crystal & space group & functional & remark & result \\
\hline
Cd4Se3Te & P-43m & r2SCAN and r2SCAN+rVV10 & signs depend on the cell's orientation & r41 Pockels coefficient 4.16 pm/V \\
Ag3SF & R3 & r2SCAN & signs depend on the cell's orientation & r51 Pockels coefficient 3.03 pm/V; r13 Pockels coefficient 2.69 pm/V; r11 Pockels coefficient -1.76 pm/V; r22 Pockels coefficient 1.38 pm/V; r33 Pockels coefficient -1.32 pm/V; r41 Pockels coefficient -0.32 pm/V \\
Zn4TeSe2S & I-42m & r2SCAN & signs depend on the cell's orientation & r63 Pockels coefficient -2.50 pm/V; r41 Pockels coefficient -2.49 pm/V \\
FeGe4P4 & P1 & r2SCAN & signs depend on the cell's orientation & r22 Pockels coefficient 2.47 pm/V; r11 Pockels coefficient 1.46 pm/V; r33 Pockels coefficient 1.03 pm/V; r12 Pockels coefficient 1.01 pm/V; r32 Pockels coefficient 0.91 pm/V; r61 Pockels coefficient 0.82 pm/V \\
Tl3SbS3 & R3m & r2SCAN and r2SCAN+rVV10 & signs depend on the cell's orientation & r51 Pockels coefficient 1.91 pm/V; r33 Pockels coefficient -1.56 pm/V; r13 Pockels coefficient 1.24 pm/V; r22 Pockels coefficient 0.37 pm/V \\
HgTe3Zn2 & Cc & r2SCAN and r2SCAN+rVV10 & signs depend on the cell's orientation & r33 Pockels coefficient -9.23 pm/V; r21 Pockels coefficient -6.20 pm/V; r62 Pockels coefficient -5.78 pm/V; r11 Pockels coefficient 5.55 pm/V; r23 Pockels coefficient 4.66 pm/V; r51 Pockels coefficient 4.24 pm/V \\
Mo2O7Zn & P21 & r2SCAN & signs depend on the cell's orientation & r22 Pockels coefficient -10.8 pm/V; r52 Pockels coefficient 2.83 pm/V; r12 Pockels coefficient -2.20 pm/V; r61 Pockels coefficient -1.43 pm/V; r32 Pockels coefficient -1.06 pm/V; r43 Pockels coefficient -0.96 pm/V \\
aluminum antimonide & F-43m & r2SCAN and r2SCAN+rVV10 & signs depend on the cell's orientation & r41 Pockels coefficient -1.85 pm/V \\
As4Ba3P2Sr3 & P-62m & r2SCAN and r2SCAN+rVV10 & signs depend on the cell's orientation & r11 Pockels coefficient 2.18 pm/V \\
P-copper tungsten sulfide & - & r2SCAN and r2SCAN+rVV10 & signs depend on the cell's orientation & r41 Pockels coefficient -1.23 pm/V; r63 Pockels coefficient -0.62 pm/V \\
chalcopyrite As2BeGe & - & r2SCAN & signs depend on the cell's orientation & r63 Pockels coefficient -1.47 pm/V; r41 Pockels coefficient -1.32 pm/V \\
BeTe4Zn3 & P-43m & r2SCAN and r2SCAN+rVV10 & signs depend on the cell's orientation & r41 Pockels coefficient -2.48 pm/V \\